Computed values

B4CO4, slab model of the (110) surface, about 12 Å thick, orientation given in the ordered crystal's axes, with sulfur in place of the outermost oxygen / DFT-HSE06 / calculated Eg^dir: 3.590 eV
(101)-oriented intermetallic VPt surface (P4/mmm), d_slab = 11.0 Å / r2SCAN+D3(BJ)-ATM / work function: 5.06 eV
Au3Sn3BiSb2 (P1) / DFT-r2SCAN / volumetric mass density: 9.901 g/cm^3 / mean NN distance: 2.766 angstrom / lattice parameter along the a axis: 6.742 angstrom / unit cell dimension b: 6.854 angstrom / unit-cell edge length c: 6.911 angstrom / average distance from Sb to its 4 nearest neighbors: 2.805 angstrom
indium tin sulfide In2SnS (I-42d), As on the Sn site, 1 in every 8 substituted / DFT-r2SCAN / calculated ε(lowest unoccupied) − ε(highest occupied): 0.000 eV
intermetallic Y6RuIn2 (P31m), Cd on the In site, 1 in every 6 substituted / TM (remark: doubtful: it includes the strain energy of another functional's geometry) / substitution energy: 0.70 eV
(111)-oriented Co6BSn2 surface (Fm-3m), d_slab = 8.6 Å / DFT-r2SCAN / mean NN distance: 2.102 angstrom / slab thickness d between the centres of the outermost atoms: 6.994 angstrom / smallest interatomic separation: 1.942 angstrom
intermetallic HfTiMnRh (P4mm) / vdW-DF2 (remark: doubtful: it includes the strain energy of another functional's geometry) / ΔEf: -0.57 eV atom⁻¹
MoMnGaC (P63mc), neutral Mo-on-Ga antisite, 32-atom cell, from the pure elements / PET-OMat-S (machine-learned potential) / ΔEf: 1.33 eV